strained cells' stresses (r²SCAN) gives NaCu3HfSe4 in P-43m (temperature: 900, bands: hse06, carriers: electrons, doping: 19) a longitudinal modulus, as AMSET was given it of 59 GPa.

rev-vdW-DF2 gives Y3C6Te4 in P-3m1 a magnetic moment of 0.00 μB/atom.